DFT results

1. FeIr7 (space group Fm-3m): hybrid DFT (HSE06) (remark: not the ground state; without LO-TO splitting) top zone-centre optical mode 216 1/cm
2. CaK2Br4 (space group C2/m): DFT (r2SCAN) one-third of the trace of the high-frequency dielectric tensor 2.732, directionally averaged long-wavelength refractive index 1.653
3. MgPd3Co2 (space group P-3m1): rSCAN total magnetic moment per atom 0.76 μB per atom
4. Hf3WAl2 (space group P-3m1): DFT-PBEsol enthalpy of formation -0.28 eV per atom
5. TlZnInI2Br4 (space group C2): DFT (r2SCAN) (remark: without LO-TO splitting) top zone-centre optical mode 177 1/cm
6. Bi2Ca5O2 (space group P4/mmm): mBEEF atomic volume 24.7 Å³/atom
7. Pt6Rh4NdLa (space group Immm): hybrid DFT (HSE06) (remark: doubtful: it includes the strain energy of another functional's geometry) ΔE_mix vs. Cmmm LaRh2Pt3 and Cmmm NdRh2Pt3 90.42 meV atom⁻¹
8. AlLa2 (space group P4/mmm): r2SCAN+D3(BJ) N(E) within ~0.2 eV of E_F 0.917 states/eV per atom